Simulation summary

Rb<sub>2</sub>Cu<sub>2</sub>NpTe<sub>4</sub> (rubidium copper neptunium telluride) in C2/m; r²SCAN+rVV10; magnetization M 0.00 μB/atom
Ca<sub>4</sub>Co<sub>2</sub>NiC<sub>5</sub> (calcium cobalt nickel carbide) in C2/m; r²SCAN; mean atoms-in-molecules (AIM) charge on Ca 1.43 e; mean atoms-in-molecules (AIM) charge on Co -0.20 e; mean atoms-in-molecules (AIM) charge on Ni -0.14 e; mean atoms-in-molecules (AIM) charge on C -1.03 e
Ba<sub>2</sub>PdAu<sub>6</sub>Si (barium palladium gold silicide) in R-3m; r²SCAN; shortest Au–Si bond length 2.43 Å; shortest Pd–Au bond length 2.66 Å; shortest Ba–Au bond length 3.52 Å
SrZn<sub>2</sub>Ti<sub>2</sub>O<sub>7</sub> (strontium zinc titanium oxide) in Imm2; r²SCAN; effective mass of electrons along the crystallographic a axis 1.4 m0; b-axis electron effective mass 12 m0; electron effective mass along [001] 35 m0
LiTiI<sub>4</sub> (lithium titanium iodide) in P2/m; r²SCAN+U+rVV10; effective hole mass in the layer plane 2.2 m0; m<sub>dh</sub>* 3.8 m0; valence-band effective DOS at 300 K 1.9e+20 cm⁻³; separation of the two highest valence bands in the VBM spin channel 0.00 eV; energy offset to the valence-band maximum of the other spin channel 0.08 eV
Ca<sub>2</sub>LaPaS<sub>6</sub> (calcium lanthanum protactinium sulfide) in R3; r²SCAN+rVV10; ΔE<sub>f</sub> -2.19 eV atom⁻¹
CsFe2PdBr8 in P1; r²SCAN+U+rVV10; electron effective mass m<sub>n</sub>* (density of states) 3.4 m0; conduction-band effective DOS at 300 K 1.6e+20 cm⁻³; energy of the next same-spin conduction band above the lowest conduction band 0.27 eV; energy offset to the CBM of the other spin channel 0.10 eV; hole effective mass 4.5 m0; m<sub>dh</sub>* 4.7 m0
La2Ga2Sn in P4/mbm; r²SCAN; 4p-projected electron count per Ga site in the occupied bands 2.1; Ga 4p-band center vs. E<sub>F</sub> (occupied states) -2.13 eV; 5s-projected electron count per Sn site in the occupied bands 1.3; Sn 5s-band center vs. E<sub>F</sub> (occupied states) -7.42 eV; 5p-projected electron count per Sn site in the occupied bands 2.6; Sn 5p-band center vs. E<sub>F</sub> (occupied states) -2.45 eV
Cr<sub>2</sub>SeSBr<sub>2</sub> in Pmm2; r²SCAN+rVV10; principal component of the electric field gradient at the selenium site -4.10 ×10²¹ V/m²; EFG asymmetry parameter η at the Se site 0.75; principal component of the electric field gradient at the sulfur site -2.68 ×10²¹ V/m²; EFG asymmetry parameter η at the S site 0.99; S quadrupolar coupling magnitude 4.49 MHz; frequency of the uppermost S NQR line 2.59 MHz
Ti<sub>9</sub>Zn<sub>2</sub>Al intermetallic in P4/mmm; r²SCAN; reflectance trough wavelength 460 nm; reflectivity at the dip 51 %
CaTeO<sub>4</sub> in I4<sub>1</sub>/a; r²SCAN; splitting of the top two valence bands 0.00 eV
ZrNi<sub>9</sub>Sb<sub>2</sub> (zirconium nickel antimonide) in P4/mmm, 121Sb Mössbauer effect; r²SCAN; Sb isomer shift δ (vs. InSb) 3.12 mm/s; e²qQ for Sb -0.94 mm/s; principal component of the electric field gradient at the antimony site 2.15 ×10²¹ V/m²; EFG asymmetry parameter η at the Sb site 0.00
VF<sub>4</sub> (vanadium fluoride) in Pbam; r²SCAN+U+rVV10 shifted to the HSE06 gap; n(0) 1.68; high-frequency relative permittivity 2.81; 589 nm refractive index 1.70; Δn(λ → ∞) 0.085; optical anisotropy Δn (589 nm) 0.094; ν<sub>d</sub> 37
Rb2CaThSe4 in P2/m; r²SCAN+rVV10; 4p-projected electron count per Rb site in the occupied bands 6.0; DOS-weighted average of E − E<sub>VBM</sub> over occupied Rb 4p states -10.26 eV; 6d-projected electron count per Th site in the occupied bands 2.3; 5f-projected electron count per Th site in the occupied bands 0.6; DOS-weighted average of E − E<sub>VBM</sub> over occupied Th 5f states -0.82 eV; 4p-projected electron count per Se site in the occupied bands 5.0
SrGaNpO<sub>6</sub> (strontium gallium neptunium oxide) in P-31c; r²SCAN; splitting of the top two valence bands 0.03 eV
RbSm<sub>2</sub>CuSe<sub>4</sub> (rubidium samarium copper selenide) in Cmcm; r²SCAN+rVV10; effective mass of electrons along the crystallographic a axis 0.28 m0; b-axis electron effective mass 0.95 m0; electron effective mass along [001] 2.1 m0